{"formula": "polar o-ZrO2 co-doped on the cation sublattice with Ba (3.12%) and Nb (6.25%)", "case": "mechanically free, single SQS configuration Zr29Nb2BaO64, uniform polarization flip, spacer layers turn polar and polar layers turn into spacers", "xc": "r²SCAN+rVV10", "V‡ per cation site [Å3]": 34.44, "calculated bandgap energy (at the transition state) [eV]": 3.63}
{"formula": "GaN in the zinc blende structure with As on 2.08% of anion sites", "case": "no external stress, supercell composition Ga48N47As", "xc": "r²SCAN+rVV10", "cell volume divided by the number of cation sites [Å3]": 22.97}
{"formula": "Sr-doped antipolar orthorhombic Pbca Hf0.5Zr0.5O2 with 3.12% Sr on the cation sites and 1.56% charge-compensating O vacancies on the O sites", "case": "in-plane lattice fixed to the polar phase's (001) plane at -2% biaxial strain, most stable orientation of this phase, one Zr16Hf15SrO63 special quasirandom structure", "xc": "r²SCAN+rVV10", "cell volume divided by the number of cation sites [Å3]": 33.57, "(σ_xx + σ_yy)/2 with z along the plane normal, tensile positive [GPa]": -0.1}
{"formula": "La/Cl co-substituted polar orthorhombic ZrO2, La at 3.12% of the cation sublattice and Cl at 1.56% of the anion sublattice", "case": "σ = 0, Zr31LaO63Cl SQS (one configuration), lowest path found for P reversal of 32 f.u., no constraint on the path", "xc": "r²SCAN+rVV10", "remark": "the saddle is unconfirmed", "V‡ per cation site [Å3]": 34.98, "calculated bandgap energy (at the transition state) [eV]": 4.47}
{"formula": "polar orthorhombic (Pca21) HfO2 with Ti on 12.5% of the cation sites", "case": "in-plane lattice fixed to the polar phase's (111) plane at +2% biaxial strain, most stable orientation of this phase, one Hf28Ti4O64 special quasirandom structure", "xc": "r²SCAN+rVV10", "cell volume divided by the number of cation sites [Å3]": 33.42, "(σ_xx + σ_yy)/2 with z along the plane normal, tensile positive [GPa]": 4.7}
{"formula": "zinc blende BeO doped with 41.7% Zn on the cation sites", "case": "fully relaxed, single Be28Zn20O48 SQS", "xc": "r²SCAN+rVV10", "cell volume divided by the number of cation sites [Å3]": 17.24}
{"formula": "Al/H co-substituted polar orthorhombic HfO2, Al at 3.12% of the cation sublattice and H at 1.56% of the anion sublattice", "case": "σ = 0, Hf31AlO63H SQS (one configuration), lowest path found for P reversal of 32 f.u., no constraint on the path", "xc": "r²SCAN+rVV10", "V‡ per cation site [Å3]": 33.01, "calculated bandgap energy (at the transition state) [eV]": 5.04}
{"formula": "polar o-Hf0.5Zr0.5O2 co-doped on the cation sublattice with Al (6.25%) and Ta (6.25%)", "case": "(001) film with ε_xx = ε_yy = -2% in the film plane, one Hf14Zr14Al2Ta2O64 SQS supercell, homogeneous reversal, former spacer layers carrying the polarization afterwards and former polar layers acting as spacers", "xc": "r²SCAN+rVV10", "V‡ per cation site [Å3]": 32.15, "calculated bandgap energy (at the transition state) [eV]": 4.23}
{"formula": "ZrO2 (polar orthorhombic Pca2₁) doped with Y on 12.5% of the cation sublattice and charge-balanced by vacancies on 3.12% of O sites", "case": "(001) film, 0% epitaxial strain, one Zr28Y4O62 SQS supercell", "xc": "r²SCAN+rVV10", "remark": "a more distorted form of the stress-free polar phase is lower", "cell volume divided by the number of cation sites [Å3]": 34.72, "avg. polar displacement of anions vs. ideal fluorite lattice sites [angstrom]": 0.243, "(σ_xx + σ_yy)/2 with z along the plane normal, tensile positive [GPa]": 0.0}
{"formula": "vacancy-compensated Ca-substituted B1-GaN (dopant cation fraction 18.8%, 6.25% of N sites empty)", "case": "fully relaxed, single Ga39Ca9N45 SQS", "xc": "r²SCAN+rVV10", "cell volume divided by the number of cation sites [Å3]": 21.66}
{"formula": "beryllium-doped wurtzite ZnO (25% of cation sites)", "case": "(0001)-oriented film at -1% biaxial strain, single Zn36Be12O48 special quasirandom structure, lowest unconstrained polarization-switching path found for 48 formula units", "xc": "r²SCAN+rVV10", "V‡ per cation site [Å3]": 21.10, "axial ratio c/a at the transition state": 1.704, "calculated bandgap energy (at the transition state) [eV]": 2.06}
{"formula": "polar Pca2₁ phase of HfO2 doped with C on 1.56% of anion sites and compensated by vacancies on 1.56% of O sites", "case": "no external stress, supercell composition Hf32CO62", "xc": "r²SCAN+rVV10", "cell volume divided by the number of cation sites [Å3]": 33.23, "avg. polar displacement of anions vs. ideal fluorite lattice sites [angstrom]": 0.253}
{"formula": "polar orthorhombic (Pca21) Hf0.5Zr0.5O2 with N on 3.12% of the anion sites and compensating vacancies on 1.56% of the O sites", "case": "(001) film at 0% biaxial strain, one quasi-random Hf16Zr16O61N2 cell, uniform polarization reversal through the tetragonal structure", "xc": "r²SCAN+rVV10", "remark": "the tetragonal structure is distorted", "V‡ per cation site [Å3]": 33.66, "calculated bandgap energy (at the transition state) [eV]": 3.88}
{"formula": "layered hexagonal AlN, held flat, with Zr substituted on 6.25% of cation sites and 2.08% of cation sites left vacant for charge compensation", "case": "+3% biaxial strain relative to the wurtzite phase's (0001) plane, one Al44Zr3N48 SQS cell", "xc": "r²SCAN+rVV10", "cell volume divided by the number of cation sites [Å3]": 19.53, "axial ratio c/a": 1.322, "(σ_xx + σ_yy)/2 with z along the plane normal, tensile positive [GPa]": -11.3}
{"formula": "polar orthorhombic (Pca21) Hf0.5Zr0.5O2 with Sc on 12.5% of the cation sites and compensating vacancies on 3.12% of the O sites", "case": "(111) film at -2% biaxial strain, one quasi-random Hf14Zr14Sc4O62 cell, uniform polarization reversal through the tetragonal structure", "xc": "r²SCAN+rVV10", "remark": "the polar phase is strongly distorted", "V‡ per cation site [Å3]": 33.01, "calculated bandgap energy (at the transition state) [eV]": 4.20}
{"formula": "zinc blende Al0.67Sc0.33N with Mg on 4.17% of the cation sites and Ti on 4.17% of the cation sites", "case": "stress-free, one quasi-random Al28Sc16Ti2Mg2N48 cell", "xc": "r²SCAN+rVV10", "cell volume divided by the number of cation sites [Å3]": 23.60}
{"formula": "HfO2 (polar orthorhombic Pca2₁) doped with La on 6.25% of the cation sublattice and charge-balanced by vacancies on 1.56% of O sites", "case": "(001) film, -3% biaxial strain, Hf30La2O63 SQS cell, homogeneous polarization switching via the tetragonal phase", "xc": "r²SCAN+rVV10", "remark": "the tetragonal structure is distorted", "V‡ per cation site [Å3]": 32.56, "calculated bandgap energy (at the transition state) [eV]": 4.54}
{"formula": "B3-type GaN with cation-site occupancies of 8.33% Be and 8.33% Si", "case": "fully relaxed, single Ga40Be4Si4N48 SQS", "xc": "r²SCAN+rVV10", "cell volume divided by the number of cation sites [Å3]": 21.59}
{"formula": "cadmium-doped wurtzite ZnS (4.17% of cation sites)", "case": "σ = 0, Zn46Cd2S48 SQS (one configuration), lowest path found for P reversal of 48 f.u., no constraint on the path", "xc": "r²SCAN+rVV10", "V‡ per cation site [Å3]": 40.14, "axial ratio c/a at the transition state": 1.644, "calculated bandgap energy (at the transition state) [eV]": 2.70}
{"formula": "Hf0.5Zr0.5O2 (polar orthorhombic Pca2₁) doped with Ag on 6.25% of the cation sublattice and charge-balanced by vacancies on 4.69% of O sites", "case": "σ = 0, Hf15Zr15Ag2O61 SQS (one configuration), lowest path found for P reversal of 32 f.u., no constraint on the path", "xc": "r²SCAN+rVV10", "V‡ per cation site [Å3]": 33.78, "calculated bandgap energy (at the transition state) [eV]": 2.94}
{"formula": "planar-constrained hexagonal h-AlN with 16.7% of the cations replaced by Ca and 16.7% by Si", "case": "-2% biaxial strain relative to the wurtzite phase's (0001) plane, one Al32Ca8Si8N48 SQS cell", "xc": "r²SCAN+rVV10", "cell volume divided by the number of cation sites [Å3]": 21.75, "axial ratio c/a": 1.659, "(σ_xx + σ_yy)/2 with z along the plane normal, tensile positive [GPa]": -19.1}
{"formula": "rocksalt-structured Zn0.67Mg0.33O with substitutional Ga (4.17% of cation sites) and charge-compensating cation vacancies (2.08% of cation sites)", "case": "fully relaxed, single Zn29Mg16Ga2O48 SQS", "xc": "r²SCAN+rVV10", "cell volume divided by the number of cation sites [Å3]": 18.93}
{"formula": "ZrO2 (polar orthorhombic Pca2₁) doped with Sc on 12.5% of the cation sublattice and charge-balanced by vacancies on 3.12% of O sites", "case": "film orientation (111), biaxial strain 0%, one Zr28Sc4O62 SQS, switching path: uniform, via Pbcm, oxygen through the cation planes", "xc": "r²SCAN+rVV10", "remark": "the polar phase is strongly distorted", "V‡ per cation site [Å3]": 33.43, "calculated bandgap energy (at the transition state) [eV]": 3.58}
{"formula": "planar-constrained hexagonal h-Al0.67Sc0.33N with 8.33% of the cations replaced by Zn and 8.33% by Hf", "case": "fully relaxed, single Al24Sc16Hf4Zn4N48 SQS", "xc": "r²SCAN+rVV10", "cell volume divided by the number of cation sites [Å3]": 22.88, "axial ratio c/a": 1.258}
{"formula": "layered hexagonal AlN, held flat, with Si substituted on 6.25% of cation sites and 2.08% of cation sites left vacant for charge compensation", "case": "+2% biaxial strain relative to the wurtzite phase's (0001) plane, one Al44Si3N48 SQS cell", "xc": "r²SCAN+rVV10", "cell volume divided by the number of cation sites [Å3]": 18.57, "axial ratio c/a": 1.364, "(σ_xx + σ_yy)/2 with z along the plane normal, tensile positive [GPa]": -18.8}
{"formula": "Hf0.5Zr0.5O2 in space group Pca2₁ (No. 29)", "case": "(101)-oriented film at -3% biaxial strain, single Hf16Zr16O64 special quasirandom structure, lowest unconstrained polarization-switching path found for 32 formula units", "xc": "r²SCAN+rVV10", "V‡ per cation site [Å3]": 33.15, "calculated bandgap energy (at the transition state) [eV]": 4.64}
{"formula": "calcium and tantalum co-doped HfO2, antipolar orthorhombic phase (Pbca), at 3.12% and 6.25% of cation sites, respectively", "case": "fully relaxed, single Hf29Ta2CaO64 SQS", "xc": "r²SCAN+rVV10", "cell volume divided by the number of cation sites [Å3]": 32.88}
{"formula": "antipolar Pbca phase of ZrO2 with 6.25% cation-site Y and 3.12% anion-site Cl substitution", "case": "fully relaxed, single Zr30Y2O62Cl2 SQS", "xc": "r²SCAN+rVV10", "cell volume divided by the number of cation sites [Å3]": 34.56}
{"formula": "ZrO2 (polar orthorhombic Pca2₁) doped with Ga on 6.25% of the cation sublattice and charge-balanced by vacancies on 1.56% of O sites", "case": "film orientation (001), biaxial strain -2%, one Zr30Ga2O63 SQS, switching path: uniform, via Pbcm, oxygen through the cation planes", "xc": "r²SCAN+rVV10", "V‡ per cation site [Å3]": 32.46, "calculated bandgap energy (at the transition state) [eV]": 3.81}
{"formula": "rocksalt-structured ZnO with substitutional Ce (2.08% of cation sites) and charge-compensating cation vacancies (2.08% of cation sites)", "case": "fully relaxed, single Zn46CeO48 SQS", "xc": "r²SCAN+rVV10", "cell volume divided by the number of cation sites [Å3]": 19.48}
{"formula": "planar-constrained hexagonal h-Al0.75Sc0.25N with 2.08% of the cations replaced by Zn and 2.08% by Zr", "case": "fully relaxed, single Al34Sc12ZrZnN48 SQS", "xc": "r²SCAN+rVV10", "cell volume divided by the number of cation sites [Å3]": 21.49, "axial ratio c/a": 1.259}
{"formula": "polar o-HfO2 co-doped on the cation sublattice with Sr (6.25%) and Ta (12.5%)", "case": "σ = 0, Hf26Ta4Sr2O64 SQS (one configuration), lowest path found for P reversal of 32 f.u., no constraint on the path", "xc": "r²SCAN+rVV10", "remark": "the saddle is unconfirmed", "V‡ per cation site [Å3]": 35.18, "calculated bandgap energy (at the transition state) [eV]": 4.08}